DFT results

DFT-r2SCAN predicts that In2Ag2TeS3 in #5 has a hole mass (harmonic mean over directions) of 0.288 m_e and an energy of mixing from AgInTe2 and AgInS2 in the I-42d structure of 18.93 meV/atom. SevenNet-0+D3(BJ) (machine-learned potential) predicts that yttrium diselenide in #2 (remark: doubtful: it relaxed to a cell whose proportions differ from the given one's by over 8%) has a shear modulus (Hill average) of 16.51 GPa, a Young's modulus (Hill average) of 45.12 GPa, a Poisson's ratio (Hill average) of 0.366, a longitudinal speed of sound in a polycrystal of 3.857 km/s, a transverse speed of sound in a polycrystal of 1.772 km/s and an elastic Debye temperature of 200.7 K. DFT-r2SCAN predicts that a neutral vacant yttrium site (Va_Y) in Al2ZnPtY in #107 (25 atoms per supercell) has a mean outward shift of the defect site's first shell of neighbours of -0.009 Å and a largest shift of a host atom of 0.047 Å. DFT-r2SCAN predicts that Hg3CdMgS5 in #160 has a lattice constant a of 4.153 Å and a lattice constant c of 50.63 Å. r2SCAN+D3(BJ) gives Ba substituting for Sr in Sr3CaSe4 in Pm-3m (1 in 12) (remark: doubtful: it includes the strain energy of another functional's geometry) a substitution energy of 0.26 eV. DFT-HSE06 predicts that iridium monoboride (100) in #129 (film thickness 17.1 Å) (remark: doubtful: it includes the strain energy of another functional's geometry) has a surface energy of 2.53 J/m². DFT-HSE06 gives a neutral Au-on-In antisite (site 2 of 2) in Au12AgIn3 in Amm2 (32-atom cell, from the pure elements) (remark: doubtful: it includes the strain energy of another functional's geometry) a defect formation energy of 0.59 eV. r2SCAN+SOC gives Al3CuY3Si2 in #189 a density of states within about 0.2 eV of the Fermi level of 0.413 states/eV per atom. DFT-PBEsol predicts that a neutral zinc-on-vanadium antisite defect (Zn_V) in Ga3Zn3V in #166 (28 atoms per supercell) has a density of states within about 0.4 eV of the Fermi level of 0.319 states/eV per atom. MS-PBEl predicts that neutral interstitial strontium (Sr_i) in In7MgSr2 in #115 (40 atoms per supercell, pure elements as reference) (remark: doubtful: it includes the strain energy of another functional's geometry) has a defect formation energy of 2.16 eV. MACE-MPA-0 (machine-learned potential) gives Ag6SnSb in P-6m2 a transverse speed of sound in a polycrystal of 1.386 km/s and an elastic Debye temperature of 172.1 K. DFT-PBEsol predicts that Heusler SnNi2Nb (110) (film thickness 8.7 Å) has a work function of 4.56 eV. DFT-HSE06 predicts that Cu substituting for Ge (next to 1 S and 2 Se) in Ge7S3SeTe3 in P1 (1 in 14) (remark: doubtful: it includes the strain energy of another functional's geometry) has a substitution energy of -0.25 eV. DFT-HSE06 predicts that aluminum replacing silicon (Al_Si) (site 2 of 3) in PtIr3Ca2Si4 in #21 (1-in-12 replacement) has a substitution energy of -0.12 eV. DFT-HSE06 gives antimony replacing bismuth (Sb_Bi) in BiMgRb in #129 (1-in-8 replacement) (remark: doubtful: it includes the strain energy of another functional's geometry) a substitution energy of -0.29 eV. DFT (LDA) predicts that TiNb2Si2 in P4/mbm (remark: doubtful: it includes the strain energy of another functional's geometry) has an energy of formation of -0.81 eV per atom.